First-principles data

CaCuSb (space group P63/mmc)
functional: WC
density of electronic states g(E) within roughly 0.2 eV on either side of the Fermi level: 0.182 states/eV per atom

rhombohedral Ce2Rh3Al (space group R-3m, no. 166), on the lattice of La2Rh3Al
functional: PBEsol+SOC
density of electronic states g(E) within roughly 0.2 eV on either side of the Fermi level: 1.791 states/eV per atom
largest atomic spin magnetic moment: 0.318 μB
largest magnitude of the atomic orbital moment μ_L: 0.134 μB

monoclinic Ca3In2Ge4 (space group C2/m, no. 12)
functional: SCAN
density of electronic states g(E) within roughly 0.2 eV on either side of the Fermi level: 0.167 states/eV per atom

PtTeSe (space group Pmn21)
functional: DFT-PBEsol
density of electronic states g(E) within roughly 0.2 eV on either side of the Fermi level: 0.607 states/eV per atom

hexagonal La2PdAs2 (space group P6_3/mmc, no. 194), at 1 GPa
functional: DFT-PBEsol
density of electronic states g(E) within roughly 0.2 eV on either side of the Fermi level: 0.232 states/eV per atom

monoclinic WNi2 (space group C2/m, no. 12)
functional: optB88-vdW
density of electronic states g(E) within roughly 0.2 eV on either side of the Fermi level: 0.862 states/eV per atom

trigonal NbNi2Rh3Al2 (space group P3m1, no. 156)
functional: MS-B86bl
density of electronic states g(E) within roughly 0.2 eV on either side of the Fermi level: 0.676 states/eV per atom

tetragonal PtCo3Al4 (space group P4/mmm, no. 123)
functional: DFT (LDA)
density of electronic states g(E) within roughly 0.2 eV on either side of the Fermi level: 0.324 states/eV per atom

cubic CoAl7 (space group Fm-3m, no. 225)
functional: TASK
density of electronic states g(E) within roughly 0.2 eV on either side of the Fermi level: 0.416 states/eV per atom

orthorhombic ScTe2 (space group Immm, no. 71), +1% uniaxial strain along [010]
functional: DFT (LDA)
density of electronic states g(E) within roughly 0.2 eV on either side of the Fermi level: 0.350 states/eV per atom

PdPtZnTe6 (space group P312)
functional: BLYP
density of electronic states g(E) within roughly 0.2 eV on either side of the Fermi level: 0.476 states/eV per atom

orthorhombic Sc5In3 (space group Cmmm, no. 65)
functional: DFT (r2SCAN)
density of electronic states g(E) within roughly 0.2 eV on either side of the Fermi level: 1.145 states/eV per atom

V7Co (space group Pm-3)
functional: optB88-vdW
density of electronic states g(E) within roughly 0.2 eV on either side of the Fermi level: 1.212 states/eV per atom

tetragonal Sc3TaCo4 (space group P4/mmm, no. 123), -1% biaxial strain in the (001) plane
functional: OFR2
density of electronic states g(E) within roughly 0.2 eV on either side of the Fermi level: 0.800 states/eV per atom

RhB2 (space group Pmmn)
functional: DFT (r2SCAN)
density of electronic states g(E) within roughly 0.2 eV on either side of the Fermi level: 0.446 states/eV per atom

tetragonal Hf4Mn (space group I4/m, no. 87), on the lattice of Ta4Mn
functional: WC
density of electronic states g(E) within roughly 0.2 eV on either side of the Fermi level: 0.920 states/eV per atom